Computed values

Compound	Case	Theory	Remark	BDE(0 K) [eV]
AlH + H2O dissociation channel of the isolated AlH(OH2) molecule	-	ωB97M-V//ωB97X-D3(BJ)	not checked against measurements; a structure keeps a stray imaginary mode	0.36
dissociation of SbF2Cl into SbF2 and Cl in the gas phase	-	ωB97M-V//ωB97X-D3(BJ)	not checked against measurements	3.60
dissociation of CF3CO into CF3C and O in the gas phase	parent molecule: trifluoroacetyl radical	r2SCAN-D4//ωB97X-D3(BJ)	not checked against measurements	8.20
dissociation of Mg(SiH3)Cl into Mg(SiH3) and Cl in the gas phase	-	r2SCAN-D4//ωB97X-D3(BJ)	not checked against measurements	4.79
gas-phase dissociation RuCp(dmpd) → Ru(dmpd) + Cp	dmpd: 2,4-dimethylpentadienyl	PBE0-D3(BJ)//ωB97X-D3(BJ)	not checked against measurements	5.25
dissociation of SiFBr2I into SiFBrI and Br in the gas phase	-	B2GP-PLYP-D3(BJ)//ωB97X-D3(BJ)	not checked against measurements	3.81
Mo(C2H4)(CO)3 + CO dissociation channel of the isolated Mo(C2H4)(CO)4 molecule	-	B2GP-PLYP-D3(BJ)//ωB97X-D3(BJ)	not checked against measurements	1.69
dissociation of GeF2I2 into GeF2I and I in the gas phase	-	ωB97M-V//ωB97X-D3(BJ)	not checked against measurements	2.41
dissociation of AsClBr into AsBr and Cl in the gas phase	-	CCSD(T)//ωB97X-D3(BJ)	not checked against measurements	3.03
the gas-phase dissociation HfF(OH)3 → HfF(OH)2 + OH	-	ωB97M-V//ωB97X-D3(BJ)	not checked against measurements	5.72
the gas-phase dissociation GeCl2(NMe2)2 → GeCl(NMe2)2 + Cl	-	r2SCAN-D4//ωB97X-D3(BJ)	not checked against measurements	3.91
C2F4(g) dissociating to CF2(g) + CF2(g)	parent molecule: tetrafluoroethylene	CCSD(T)//ωB97X-D3(BJ)	not checked against measurements	2.82